First-principles data

Q: What does LAK give for cubic CaTiO3 in Pm-3m (at 1.5 GPa)?
A: The CBM effective mass is 0.62 m_e.

Task: estimate the r²SCAN result for Zn3S2Se in Cm.
Answer: CBM effective mass 0.18 m_e

Q: What does LDA give for ZrSnMg₂S₂O₄ in I4/m, tetragonal?
A: The CBM effective mass is 0.28 m_e.

Task: estimate the PBE+D3(BJ) result for GeSi₃O₈ in C2/m, monoclinic.
Answer: CBM effective mass 0.42 m_e

Task: estimate the LDA result for Rb₃CsSe₆ in Cm, monoclinic.
Answer: CBM effective mass 0.52 m_e

Task: estimate the SCAN result for Sn₄Pt₃PdTi₄ in P4̄3m, cubic (+4.5% [110]/[001] shear strain).
Answer: CBM effective mass 1.49 m_e

Q: What does LDA (VWN) give for AuInCl4 in C2/m?
A: The CBM effective mass is 0.43 m_e.

Q: What does PBE give for AlGaSb₂ in Cm, monoclinic (+6.75% [100]/[010] shear strain)?
A: The CBM effective mass is 0.03 m_e.

Q: What does PBEsol give for Al₃Ga₃PAs₅ in P3m1, trigonal (remark: doubtful)?
A: The CBM effective mass is 0.08 m_e.

Q: What does GLLB-SC give for ideal β-cristobalite SiO₂ (+3.6% [001] uniaxial strain)?
A: The CBM effective mass is 0.62 m_e.
Measurements on SiO2 (amorphous) find an electron mass of 0.5 m_e (film, tunnelling effective mass, thermally grown thin oxide, Fowler-Nordheim tunnelling).

Task: estimate the PBE result for Ruddlesden-Popper ZrSr₂O₄ (remark: doubtful).
Answer: CBM effective mass 0.53 m_e

Task: estimate the PBE result for Sn₂ZrGeSi₂N₈ in Pm, monoclinic.
Answer: CBM effective mass 0.30 m_e

Task: estimate the r²SCAN result for ZrMg₂SiO₆ in R3, rhombohedral.
Answer: CBM effective mass 1.20 m_e

Q: What does optB88-vdW give for AsSbSe₂Te in R3m, rhombohedral?
A: The CBM effective mass is 0.13 m_e.

Task: estimate the PBEsol result for MoHfO₅ in Pm, monoclinic (remark: doubtful).
Answer: CBM effective mass 0.78 m_e

Task: estimate the PBEsol result for tetragonal MnCaO₃ (remark: doubtful).
Answer: CBM effective mass 0.38 m_e